First-principles data

[r²SCAN] AuNiO2 (R-3m): computed band gap E_g = 0.00 eV
[HSE06] Mo4SSe7 (P3m1): computed band gap E_g = 0.00 eV
[evGW0@r2SCAN] Sc2Si4O11 (P-1): computed band gap E_g = 7.76 eV
[GGA-PBEsol] WMo3 (Cmmm): computed band gap E_g = 0.00 eV